Computed values

* LiTiPt₂ (No. 123): HSE06 computed bandgap energy 0.00 eV
* Hf4PbC2Se (P-6m2): LDA DOS near EF (about ±0.2 eV) 0.298 states/eV per atom